isolated Co atom on 2×1-reconstructed Si(100) with each dimer atom capped by one Cl by r²SCAN+rVV10 (remark: may depend on the cell and k-mesh; functionals disagree on its spin) => shortest adatom–Cl bond length at the saddle point of the hop with the lowest activation energy 2.28 Å, perpendicular height at the transition state for the most favourable hop, referenced to the clean surface's highest atom -0.73 Å, net atomic charge from Bader analysis at the saddle of the easiest hop 0.52 e, size of the adatom's Hirshfeld spin moment at the activated state of the easiest hop 1.82 Bohr magnetons
a single Ru adatom on Cu(100) with a quarter monolayer of Cl by r²SCAN+rVV10 (remark: the added element's arrangement is assumed) => minimum adatom–Cl distance in the ground-state adsorption geometry 2.33 Å, adatom height at the lowest-energy site, relative to the outermost atom of the clean surface 0.12 Å, q$_{Bader}$ at the most stable adsorption site 0.40 e, Hirshfeld spin moment (absolute value) of the adsorbed atom at its global-minimum adsorption site 1.84 Bohr magnetons